Ba1 Ge2 Rh1 Sn1 (Fmm2, orthorhombic) by PET-OMat-S (machine-learned potential) → arithmetic mean of the Voigt and Reuss shear moduli 30.61 GPa, Hill-averaged Young's modulus 80.06 GPa, ν_VRH 0.308, polycrystalline longitudinal sound velocity 3.942 km s⁻¹, speed of sound (shear waves, polycrystal) 2.078 km s⁻¹, elastic-constant Debye temperature T_D 241.1 K
La1 Mg5 Y2 (I4/mmm, tetragonal) by PET-OMAD-S (machine-learned potential) → arithmetic mean of the Voigt and Reuss shear moduli 17.89 GPa, Hill-averaged Young's modulus 46.30 GPa, elastic constant C11 73.37 GPa, elastic constant C12 5.32 GPa, elastic constant C13 32.56 GPa, elastic constant C33 49.11 GPa